{"formula": "Ag2 Al1 Mn2 S6", "sg": "C2/m", "case": "(010) slab, film thickness 10.1 Å", "xc": "HSE06", "remark": "doubtful", "CBM depth below vacuum [eV]": 5.28}
{"formula": "VW3Ir4", "sg": "Imm2", "xc": "PET-OMat-S (machine-learned potential)", "mean atomic volume [Å^3/atom]": 15.0}
{"formula": "Be2 S1 Se4 Zn3", "sg": "Imm2", "xc": "r²SCAN", "mean atomic volume [Å^3/atom]": 19.8}
{"formula": "Mo1 Nb1 W1", "case": "(110) surface slab, approximately 8 Å in thickness, {10-10}-oriented with respect to the parent hexagonal axes", "xc": "LDA", "theoretical electronic band gap [eV]": 0.00}
{"formula": "Ag1 Au4 Cu2 Sn5", "sg": "P3m1", "case": "platinum substituting for gold (site 2 of 4), on 1 of 12 sublattice sites", "xc": "r²SCAN", "substitution energy E_sub [eV]": -0.92}
{"formula": "Sc5Ir4In", "sg": "P4/mmm", "case": "(110) surface, 8.8 Å film", "xc": "PBEsol", "vacuum work function [eV]": 3.99}
{"formula": "HfTi2O6", "sg": "P1", "xc": "HSE06", "a [Å]": 14.42, "b-axis lattice constant [Å]": 3.062, "lattice constant c [Å]": 4.766}
{"formula": "palmierite-type Ba3V2O8", "case": "yttrium substituting for vanadium, on 1 of 4 sublattice sites", "xc": "vdW-DF", "remark": "doubtful: it includes the strain energy of another functional's geometry", "substitution energy E_sub [eV]": 4.20}
{"formula": "Pd1 V2", "sg": "P4/nmm", "case": "(100) slab, film thickness 7.4 Å", "xc": "PBEsol", "surface energy γ [J m-2]": 2.68}
{"formula": "C3 Hf3 Mo1 N1", "sg": "Amm2", "xc": "TPSS", "electronic density of states near the Fermi level (within about 0.4 eV) [states/eV per atom]": 0.326}
{"formula": "CuCNS", "sg": "P63mc", "case": "Rh substituting for Cu, 5.56% Rh", "xc": "LDA", "cell spin magnetic moment [μ_B]": 1.966, "largest local spin magnetic moment μ_spin [μ_B]": 1.051}
{"formula": "Co1 O6 Sr2 V1", "sg": "Fm-3m", "xc": "PET-OMat-S (machine-learned potential)", "Voigt–Reuss–Hill shear modulus [GPa]": 94.39, "isotropic Young's modulus in the Voigt–Reuss–Hill (VRH) scheme [GPa]": 235.1, "C11 [GPa]": 253.6, "C12 [GPa]": 104.0, "C44 [GPa]": 110.3, "VRH Poisson's ratio": 0.245}